Calculated properties

Crystal & Symmetry & Case & Method & Remark & Work function [eV] \\
\hline
FeCo6Ga3 & P21/m & (010) surface, 8.0 Å film & r²SCAN & - & 4.72 \\
PtNb2S4Se2 & C2/m & sheet, 2 layers & rVV10 & - & 5.39 \\
barium cobalt nickel phosphide (BaCoNiP$_2$) & #119 & (100) face, 5.7 Å film & r²SCAN & - & 3.60 \\
SrPd2In & P63/mmc & (11-20) surface, 9.2 Å film & GAM & - & 3.47 \\
tantalum ruthenium oxide (TaRuO$_4$) & #109 & (100) face, 10.2 Å film & r2SCAN+rVV10 & - & 5.33 \\
Mn2Pd3 & I4/mmm & (001) surface, 15.5 Å film & HSE06 & not the ground state & 4.51 \\
TiTaMo4 & Cmmm & (010) surface, 4.8 Å film & HSE06 & - & 3.49 \\
intermetallic Hf$_5$Ru$_4$In & #123 & (101) face, 9.4 Å film & PBEsol & - & 3.85 \\
HfZrAsP & #160 & (11-20) face, 5.5 Å film & N12 & - & 3.73 \\
molybdenum tin sulfide (MoSn$_4$S$_{10}$) & #12 & free-standing 2D crystal, 2 layers & r²SCAN & doubtful: the cells may differ in a second way, such as a distortion that only some of them made, so their differences needn't come from the stated change & 6.27 \\
B$_2$PSb & #160 & (11-20) face, 5.2 Å film & HSE06 & - & 5.58 \\
rammelsbergite (NiAs2) & Pnnm & (100) surface, 7.1 Å film & PBEsol & - & 4.87 \\